Calculated properties

MnNiF4 in Cmmm was studied in DFT-PBEsol (remark: doubtful), where its conduction-band effective mass equals 2.40 mₑ.
cubic K2PtBr6 ([110], [001] shear strain component = +3.6%) was studied in DFT-PBE (remark: doubtful: the differences between the cells may be largely numerical noise or rounding), where its conduction-band effective mass equals 0.51 mₑ.
the lead hafnium titanium oxide Pb3HfTi2O9 in Cmmm (at a pressure of 8 GPa) was studied in r2SCAN+rVV10 (remark: doubtful), where its conduction-band effective mass equals 0.75 mₑ.
Within GLLB-SC, Ga4AlP5 in Imm2 (-3.6% biaxial strain in the (001) plane) (remark: doubtful: differences from other cells or methods may come from unequal k-meshes, smearings or other settings) is found to have a conduction-band effective mass of 0.31 mₑ.
ZnCdHgSe3 in P3m1 was studied in r2SCAN+SOC, where its conduction-band effective mass equals 0.05 mₑ.
the indium gallium aluminum arsenide InGa2AlAs4 in P-4m2 (uniaxial strain ε = -2.4% along [100]) was studied in DFT-PBEsol, where its conduction-band effective mass equals 0.03 mₑ.
Within DFT (LDA), cubic perovskite CaHfO3 in Pm-3m is found to have a conduction-band effective mass of 0.47 mₑ.
GaB2N2As in Cm (under biaxial strain of +2.4% in the (001) plane) was studied in DFT (LDA) (remark: doubtful), where its conduction-band effective mass equals 0.36 mₑ.
Within DFT-r2SCAN, orthorhombic ZnSiN2 in Pna21 (at a pressure of 20 GPa) is found to have a conduction-band effective mass of 0.38 mₑ.
Within TPSS, the tungsten molybdenum selenide W3MoSe8 in Imm2 (under biaxial strain of -1.5% in the (010) plane) (remark: doubtful) is found to have a conduction-band effective mass of 0.42 mₑ.
MgZn3S2Se2 in P3m1 (at a pressure of 4 GPa) was studied in DFT-PBEsol, where its conduction-band effective mass equals 0.16 mₑ.
Rh2O3 in R-3c was studied in PW91, where its conduction-band effective mass equals 2.64 mₑ.
Within PBE+D3(BJ), the indium gallium aluminum antimonide InGaAl8Sb10 in Cm is found to have a conduction-band effective mass of 0.07 mₑ.
Within DFT-PBE, Ti2Pt2SiGe in P-4m2 (remark: doubtful) is found to have a conduction-band effective mass of 0.54 mₑ.
In the lab, unstrained CdSe (P63mc) shows an electron mass of 0.13 m_e (mean value). wurtzite CdSe in P63mc (+2.4% biaxial strain in the (0001) plane, other dimensions held) was studied in PBE+D3(BJ), where its conduction-band effective mass equals 0.06 mₑ.
Within DFT-PBEsol, the cadmium magnesium oxide Cd3Mg4O7 in Imm2 (uniaxial strain ε = -0.5% along [010]) is found to have a conduction-band effective mass of 0.24 mₑ.
the rubidium potassium chloride RbK5Cl6 in C2/m (under biaxial strain of +0.75% in the (100) plane) was studied in PBE+D3, where its conduction-band effective mass equals 0.46 mₑ.
Mo2Se3Te in P-3m1 was studied in optB86b-vdW (remark: doubtful), where its conduction-band effective mass equals 0.77 mₑ.
Within DFT-PBEsol, the potassium lithium tantalum selenide KLiTa2Se6 in R3 (remark: doubtful: the gap is so narrow that the bands may be inverted) is found to have a conduction-band effective mass of 0.37 mₑ.
Within DFT-PBE, SnSiO4 in C2 (+3% biaxial strain in the (100) plane, other dimensions held) is found to have a conduction-band effective mass of 0.62 mₑ.
An isolated sheet of Hf2Se3S was studied in DFT-PBEsol, where its conduction-band effective mass equals 0.31 mₑ.
the indium gallium thallium phosphide InGa3Tl2P6 in P-4m2 was studied in DFT-PBE, where its conduction-band effective mass equals 0.04 mₑ.
Within DFT-PBEsol, the magnesium zinc oxide Mg3Zn2O5 in R-3m is found to have a conduction-band effective mass of 0.29 mₑ.
Within GLLB-SC, Zr3N4 in I-43d is found to have a conduction-band effective mass of 0.64 mₑ.